First-principles data

* Pb₃SnS₄ (Amm2), neutral tin-on-sulfur antisite (Sn(S)) (next to 5 Pb), 24 atoms per supercell, pure elements as reference: HSE06 (remark: doubtful: it includes the strain energy of another functional's geometry) formation energy E_f 3.3 eV
* SnPt₃S₄Se₄ (Cm): rVV10 (remark: doubtful: the gap is so narrow that the bands may be inverted) me* 0.43 m_0
* Ba₂Bi₂NiTe₂O₁₂ (R-3): N12-SX net magnetic moment μ 0.1 Bohr magnetons per atom
* NaLiNiO₂ (P3m1): TASK electronic density of states near the Fermi level (within about 0.4 eV) 0.250 states/eV per atom, spin polarisation near the Fermi level -99.99 %, maximum local spin moment 1.557 μB
* Li2BF5 (Fddd), Ge substituting for B, 1 in 4: r²SCAN total spin moment per cell 1 μB
* Sc₂C (11-20) (P-3m1), t_film = 6.6 Å: HSEsol work function 3.0 eV
* BaIrPtS2O4 (C2): SevenNet-0 (machine-learned potential) bulk modulus B 63 GPa
* NiAs-type CoS (10-10) (P6₃/mmc), t_film = 11.4 Å: rev-vdW-DF2 work function 5.3 eV [experiment: CoS (P63/mmc): work function 4.21 eV (powder, UPS)]
* Mn4Al3 (I4/mmm): PBEsol (remark: without LO-TO splitting) highest-frequency Γ mode without LO–TO splitting 415 cm^-1
* Sc2RhGa8 (Cmmm), neutral Ga vacancy (site 2 of 3), 33-atom cell, from the pure elements: HSE06 (remark: doubtful: it includes the strain energy of another functional's geometry) formation energy E_f 1.2 eV
* Ca₄Au₅Si₃ (Cm), neutral carbon in an interstitial position (Cᵢ), 36-atom supercell: HSE06 electronic density of states near the Fermi level (within about 0.4 eV) 0.275 states/eV per atom
* RuFeAl₂ (Fm-3m): PBEsol (remark: without LO-TO splitting) highest-frequency Γ mode without LO–TO splitting 344 cm^-1